Computed values

formula; symmetry; functional; shear modulus of elasticity [GPa]; Young's modulus E [GPa]
Zr₂HfO₆; Imma; r²SCAN; 42; 117